Simulation summary

the gas-phase reaction SiF3(NHEt) → SiF3(NH2) + C2H4
functional: transition-state theory on ωB97M(2)//PBE0-D3(BJ)
remark: not checked against measurements
log10[k∞(200 °C)/s⁻¹]: -21.7
log10[k∞(300 °C)/s⁻¹]: -15.6
log10[k∞(400 °C)/s⁻¹]: -11.2

gas-phase reaction Sb(NHMe)3 → SbH(NHMe)2 + HN=CH2
functional: transition-state theory on PBE0-D3(BJ)
remark: not checked against measurements
log10[k∞(200 °C)/s⁻¹]: -8.3
log10[k∞(300 °C)/s⁻¹]: -4.5
log10[k∞(400 °C)/s⁻¹]: -1.9

the gas-phase reaction Ge(OiPr)2 → Ge(OH)(OiPr) + propene
functional: transition-state theory on PBE0-D3(BJ)
remark: not checked against measurements
log10[k∞(200 °C)/s⁻¹]: -13.9
log10[k∞(300 °C)/s⁻¹]: -9.0
log10[k∞(400 °C)/s⁻¹]: -5.6

gas-phase reaction La(OiPr)3 → La(OH)(OiPr)2 + propene
functional: transition-state theory on ωB97M(2)//PBE0-D3(BJ)
remark: not checked against measurements
log10[k∞(200 °C)/s⁻¹]: -17.4
log10[k∞(300 °C)/s⁻¹]: -12.0
log10[k∞(400 °C)/s⁻¹]: -8.2

the gas-phase reaction Cu(OiPr) → Cu(OH) + propene
functional: transition-state theory on CCSD(T)//ωB97M-V
remark: not checked against measurements
log10[k∞(200 °C)/s⁻¹]: -11.6
log10[k∞(300 °C)/s⁻¹]: -7.2
log10[k∞(400 °C)/s⁻¹]: -4.0

gas-phase reaction CoHCl → Co + HCl
functional: transition-state theory on r2SCAN-D4//PBE0-D3(BJ)
remark: not checked against measurements; the saddle lies below the separated products
log10[k∞(200 °C)/s⁻¹]: -8.5
log10[k∞(300 °C)/s⁻¹]: -4.4
log10[k∞(400 °C)/s⁻¹]: -1.5

gas-phase reaction AlCl2(NiPr2) → AlCl2(NHiPr) + propene
functional: transition-state theory on r2SCAN-D4//PBE0-D3(BJ)
remark: not checked against measurements
log10[k∞(200 °C)/s⁻¹]: -17.5
log10[k∞(300 °C)/s⁻¹]: -12.1
log10[k∞(400 °C)/s⁻¹]: -8.2

the gas-phase reaction P(NEt2)3 → PH(NEt2)2 + EtN=CHMe
functional: transition-state theory on PBE0-D3(BJ)
remark: not checked against measurements
log10[k∞(200 °C)/s⁻¹]: -13.8
log10[k∞(300 °C)/s⁻¹]: -9.0
log10[k∞(400 °C)/s⁻¹]: -5.6

the gas-phase reaction SnH3(NiPr2) → SnH4 + iPrN=CMe2
functional: transition-state theory on PBE0-D3(BJ)
remark: not checked against measurements
log10[k∞(200 °C)/s⁻¹]: -12.6
log10[k∞(300 °C)/s⁻¹]: -8.0
log10[k∞(400 °C)/s⁻¹]: -4.8

gas-phase reaction SiMe3(NEt2) → SiMe3(NHEt) + C2H4
functional: transition-state theory on CCSD(T)//PBE0-D3(BJ)
remark: not checked against measurements
log10[k∞(200 °C)/s⁻¹]: -17.9
log10[k∞(300 °C)/s⁻¹]: -12.4
log10[k∞(400 °C)/s⁻¹]: -8.6

gas-phase reaction Hf(NEtMe)4 → Hf(NHMe)(NEtMe)3 + C2H4
functional: transition-state theory on r2SCAN-D4//PBE0-D3(BJ)
remark: not checked against measurements
log10[k∞(200 °C)/s⁻¹]: -16.5
log10[k∞(300 °C)/s⁻¹]: -11.3
log10[k∞(400 °C)/s⁻¹]: -7.7

gas-phase reaction B(NEt2)3 → BH(NEt2)2 + EtN=CHMe
functional: transition-state theory on r2SCAN-D4//PBE0-D3(BJ)
remark: not checked against measurements
log10[k∞(200 °C)/s⁻¹]: -15.2
log10[k∞(300 °C)/s⁻¹]: -10.0
log10[k∞(400 °C)/s⁻¹]: -6.4

gas-phase reaction InH2(NHtBu) → InH2(NH2) + Me2C=CH2
functional: transition-state theory on PBE0-D3(BJ)
remark: not checked against measurements
log10[k∞(200 °C)/s⁻¹]: -16.1
log10[k∞(300 °C)/s⁻¹]: -10.9
log10[k∞(400 °C)/s⁻¹]: -7.2

gas-phase reaction Ti(OMe)3(OEt) → Ti(OH)(OMe)3 + C2H4
functional: transition-state theory on ωB97M-V//PBE0-D3(BJ)
remark: not checked against measurements
log10[k∞(200 °C)/s⁻¹]: -15.9
log10[k∞(300 °C)/s⁻¹]: -10.6
log10[k∞(400 °C)/s⁻¹]: -7.0

gas-phase reaction SbH2(OEt) → SbH + EtOH
functional: transition-state theory on ωB97M-V//PBE0-D3(BJ)
remark: not checked against measurements; the products need a change of spin
log10[k∞(200 °C)/s⁻¹]: -8.5
log10[k∞(300 °C)/s⁻¹]: -4.7
log10[k∞(400 °C)/s⁻¹]: -1.9

gas-phase reaction Ta(NEt)Et3 → Ta(NEt)HEt2 + C2H4
functional: transition-state theory on ωB97M-V
remark: not checked against measurements; the saddle lies below the separated products
log10[k∞(200 °C)/s⁻¹]: -1.2
log10[k∞(300 °C)/s⁻¹]: 1.1
log10[k∞(400 °C)/s⁻¹]: 2.7

the gas-phase reaction Cd(OEt)2 → Cd(OH)(OEt) + C2H4
functional: transition-state theory on r2SCAN-D4//PBE0-D3(BJ)
remark: not checked against measurements
log10[k∞(200 °C)/s⁻¹]: -10.7
log10[k∞(300 °C)/s⁻¹]: -6.4
log10[k∞(400 °C)/s⁻¹]: -3.3

gas-phase reaction TaHF4 → TaF3 + HF
functional: transition-state theory on PBE0-D3(BJ)
remark: not checked against measurements; the saddle lies below the separated products
log10[k∞(200 °C)/s⁻¹]: -16.1
log10[k∞(300 °C)/s⁻¹]: -10.9
log10[k∞(400 °C)/s⁻¹]: -7.2

the gas-phase reaction WHBr4 → WBr3 + HBr
functional: transition-state theory on r2SCAN-D4//PBE0-D3(BJ)
remark: not checked against measurements; the products need a change of spin
log10[k∞(200 °C)/s⁻¹]: -8.1
log10[k∞(300 °C)/s⁻¹]: -4.2
log10[k∞(400 °C)/s⁻¹]: -1.4

gas-phase reaction Li(NMe2) → LiH + MeN=CH2
functional: transition-state theory on r2SCAN-D4//PBE0-D3(BJ)
remark: not checked against measurements; the saddle lies below the separated products
log10[k∞(200 °C)/s⁻¹]: 0.8
log10[k∞(300 °C)/s⁻¹]: 3.7
log10[k∞(400 °C)/s⁻¹]: 5.7

gas-phase reaction P(NMe2)3 → PH(NMe2)2 + MeN=CH2
functional: transition-state theory on PBE0-D3(BJ)
remark: not checked against measurements
log10[k∞(200 °C)/s⁻¹]: -14.6
log10[k∞(300 °C)/s⁻¹]: -9.6
log10[k∞(400 °C)/s⁻¹]: -6.1

gas-phase reaction BCl2(NiPr2) → BHCl2 + iPrN=CMe2
functional: transition-state theory on PBE0-D3(BJ)
remark: not checked against measurements; the saddle lies below the separated products
log10[k∞(200 °C)/s⁻¹]: -8.8
log10[k∞(300 °C)/s⁻¹]: -4.9
log10[k∞(400 °C)/s⁻¹]: -2.1

gas-phase reaction SbH2(NEt2) → SbH3 + EtN=CHMe
functional: transition-state theory on CCSD(T)//PBE0-D3(BJ)
remark: not checked against measurements
log10[k∞(200 °C)/s⁻¹]: -16.1
log10[k∞(300 °C)/s⁻¹]: -10.9
log10[k∞(400 °C)/s⁻¹]: -7.3

the gas-phase reaction Si(OMe)3(OiPr) → Si(OH)(OMe)3 + propene
functional: transition-state theory on ωB97M(2)//PBE0-D3(BJ)
remark: not checked against measurements
log10[k∞(200 °C)/s⁻¹]: -14.3
log10[k∞(300 °C)/s⁻¹]: -9.4
log10[k∞(400 °C)/s⁻¹]: -5.9